Within r2SCAN meta-GGA, a (20-3) slab of BiCu$_{16}$Al$_{15}$Se$_{16}$S$_{16}$ (C2) is found to have a surface energy of 0.49 J/m². Within r2SCAN meta-GGA, TiO (P-62m) is found to have a heat of formation of -2.80 eV per atom. Experiment gives TiO (NaCl type, Fm-3m) a formation enthalpy of -517 kJ/mol. Within r2SCAN meta-GGA, the (210) surface of TaMn3 (Fm-3m) is found to have an E$_{vac}$ − E$_F$ of 3.94 eV. Zr5Sb3O (P63/mcm) was studied in r2SCAN meta-GGA, where its average volume per atom equals 19.6 A^3/atom. NiPo (P6$_3$/mmc) was studied in r2SCAN meta-GGA, where its average volume per atom equals 20.2 A^3/atom. Within r2SCAN meta-GGA, Ti3Ni4Zn (R-3m) is found to have a magnetic moment per atom of 0.00 μ_B/atom. GaNbV$_2$O$_8$ (Cm) was studied in HSE06 hybrid DFT, where its computed band gap equals 2.54 eV. Within r2SCAN meta-GGA, a (010) slab of Ag$_2$CdSiTe$_3$S (Cm) is found to have a surface energy of 0.36 J/m². RbCuMnSe$_2$ (I-4m2) was studied in HSE06 hybrid DFT, where its computed smallest direct band-gap energy E$_g$,dir equals 2.73 eV. HfZr$_5$C$_6$ (C2/m) was studied in r2SCAN meta-GGA, where its density equals 7.54 g/cm^3, its formation energy ΔE$_{cp}$ relative to the most competing phases equals 2 meV per atom, its cohesive energy E$_c$ equals 7.72 eV per atom and its DOS at the Fermi level equals 0.13 per eV per atom. ZrNi$_3$Ge$_2$ (C2/m) was studied in r2SCAN meta-GGA, where its density equals 8.25 g/cm^3, its formation energy ΔE$_{cp}$ relative to the most competing phases equals 16 meV per atom, its cohesive energy E$_c$ equals 5.10 eV per atom and its DOS at the Fermi level equals 0.50 per eV per atom. RbZnScTe3 (Cmcm) was studied in G0W0 with spin-orbit coupling, where its computed band gap equals 2.06 eV. geikielite (MgTiO3) (R-3) was studied in optB86b-vdW, where its density equals 3.87 g/cm^3 and its formation energy ΔE$_{cp}$ relative to the most competing phases equals -27 meV per atom. In the lab, it shows a density of 3.85 g/cm³. Within r2SCAN+U, a (0001) slab of Cr$_2$O$_3$ (R-3c) is found to have a surface energy of 1.91 J/m². Within r2SCAN meta-GGA, HfNbB$_2$ (Amm2) is found to have a magnetic moment per atom of 0.00 μ_B/atom. Within r2SCAN meta-GGA, a (10-11) slab of 6H-Ba$_3$YRu$_2$O$_9$ is found to have a r²SCAN ΔE$_{ads}$(H) of -1.255 eV, a ΔE_CO* (r2SCAN) of -2.08 eV and an atomic hydrogen adsorption energy minus CO adsorption energy from the r²SCAN meta-GGA of 0.82 eV. Within HSE06 hybrid DFT, Na$_2$AsSe$_2$S (C2/m) is found to have a computed smallest direct band-gap energy E$_g$,dir of 2.28 eV and a computed SOC-corrected band gap of 2.05 eV. Ni5Ir4 (I4/mmm) was studied in r2SCAN meta-GGA, where its average volume per atom equals 12.3 A^3/atom. BiGeTe$_3$ (R-3) was studied in r2SCAN+rVV10, where its density equals 6.51 g/cm^3, its formation energy ΔE$_{cp}$ relative to the most competing phases equals -28 meV per atom and its cohesive energy E$_c$ equals 3.02 eV per atom. Within r2SCAN+rVV10, InMo$_3$S$_3$ (P6$_3$/m) is found to have an elongation of the Wulff shape of 4.59, a Wulff shape flatness of 1, an area-weighted mean surface energy from the Wulff construction of 0.40 J/m², a formation energy of a 5 nm nanoparticle of -0.526 eV per atom and a sphericity of the Wulff shape of 0.73. Within r2SCAN+rVV10, the (112) surface of YAgBi2 (P4/nmm) is found to have a surface energy of 0.77 J/m². α-NaAlO2 (R-3m) was studied in HSE06 hybrid DFT, where its computed smallest direct band-gap energy E$_g$,dir equals 6.86 eV. The Na$_{Al}$ defect in Sr$_2$Al$_2$O$_5$ (Ima2) was studied in r2SCAN, against HSE06's band edges, where its trap depth of the deepest defect level, relative to the nearest band edge equals 1.61 eV. Within DFT-LDA, Ni$_2$SnSe$_3$ (P-3m1) is found to have a density of 7.38 g/cm^3, a formation energy ΔE$_{cp}$ relative to the most competing phases of 27 meV per atom and a DOS at the Fermi level of 0.68 per eV per atom. Cu$_2$MnTe$_2$ (F-43m) was studied in r2SCAN meta-GGA, where its magnetic moment per atom equals 0.00 μ_B/atom. CdInAlO$_4$ (Imma) was studied in HSE06 hybrid DFT, where its computed smallest direct band-gap energy E$_g$,dir equals 3.06 eV. Within r2SCAN meta-GGA, a (001) slab of Sr$_3$Nb$_2$O$_7$ (I4/mmm) (remark: on (001), next to O and Sr) is found to have a dissociation barrier of adsorbed H$_2$ (r2SCAN) of 0.15 eV, a H$_2$ dissociation barrier starting from the gas-phase molecule at the r2SCAN level of 0.007 eV, a r2SCAN energy of H$_2$ fragments coadsorbed on neighboring sites of -0.07 eV and a H$_2$ dissociation TS energy (r2SCAN) of 0.01 eV. Within r2SCAN meta-GGA, a (21-31) slab of Zr$_3$Cu$_4$Si$_2$ (P-62m) is found to have a surface energy of 2.08 J/m². CaHf(BO$_3$)$_2$ (R-3) was studied in HSE06 hybrid DFT, where its computed band gap equals 6.99 eV. Zr2Au3 (P4/nmm) was studied in r2SCAN meta-GGA, where its average volume per atom equals 19.2 A^3/atom. GaV$_2$O$_5$ (P-1) was studied in r2SCAN+U, where its maximum local moment m$_{max}$ equals 1.51 μ_B, its volume magnetization μ$_{0M}$ equals 0.00 T and its min(E$_{non}$-FM) − E$_{FM}$ equals -6 meV per magnetic atom. Within r2SCAN meta-GGA, a (210) slab of Ta$_4$NiB (P4/nbm) (without spin polarization) is found to have a surface energy of 3.16 J/m².